DFT results

compound & space group & measured & functional & result \\
\hline
CuZn2AlTe4 & I-42m & - & AMSET without the carriers' screening of phonons (r2SCAN's bands fitted to HSE06's, with spin-orbit coupling) & μp at 900 K from AMSET 26 cm²/Vs; AMSET power factor S²σ at optimal hole doping at 900 K 21.5 μW/(cm K²); S (AMSET, p = 10¹⁹ cm⁻³, T = 900 K) 432 μV K⁻¹; ZT_max (p-type, T = 900 K, κph assumed) 1.07; AMSET-calculated p-type mobility at 900 K along the axis with the second-highest mobility 25 cm²/Vs; hole POP scattering rate at 900 K (undoped crystal) 106.5 per ps \\
monazite-type CaSeO4 & P21/c & - & HSE06 hybrid DFT & calculated band gap Eg 5.85 eV \\
Ba2V3O9 & P2_1 & - & Boltzmann equation in the hybrid HSE06 & proportion of lattice thermal conductivity due to interband phonon tunnelling at room temperature (Boltzmann transport, HSE06) 42.67 %; average phonon linewidth as a percentage of frequency at room temperature from a BTE calculation at the HSE06 level 5.01 % \\
rocksalt titanium mononitride & Fm-3m & resistivity 25 μΩ cm (bulk) & r2SCAN meta-GGA & bulk resistivity at room temperature 16.5 uOhm cm \\